Crystal & Case & Theory & Remark & Result \\
\hline
clean Si(001)-2×1, strained by +3.0% in its plane & reaction SiH2Cl2(g) → SiHCl2* + H* (dissociative adsorption) at the two atoms of one dimer (bare Si and bare Si), 2.51 nm² cell & rev-vdW-DF2//r²SCAN+rVV10 & not checked against measurements & adsorption energy before reaction (negative if bound) -0.45 eV; reaction energy (from the separated reactants to the product) -2.23 eV \\
α-cristobalite SiO$_2$(101) with 4.9 Q3 silanols (single Si-OH) per nm² & reaction Ge-O-H* + HfCl4 → Ge-O-HfCl3* + HCl (next cycle's ligand exchange; following O-H* + GeCl4 → O-GeCl3* + HCl and then O-GeCl3* + H2O → O-GeCl2(OH)* + HCl and then O-GeCl2(OH)* + H2O → O-GeCl(OH)2* + HCl and then O-GeCl(OH)2* + H2O → O-Ge(OH)3* + HCl; the grafted Ge is bonded to one O of the surface), 1.63 nm² cell & r²SCAN+rVV10 & not checked against measurements & adsorption energy before reaction (negative if bound) -1.49 eV; reaction energy (from the separated reactants to the separated products) -0.27 eV; reaction energy (from the separated reactants to the separated products, at the best site found) -0.59 eV; reaction energy (from the separated reactants to the adsorbed products, before desorption) -0.79 eV; desorption energy of the gaseous product 0.52 eV \\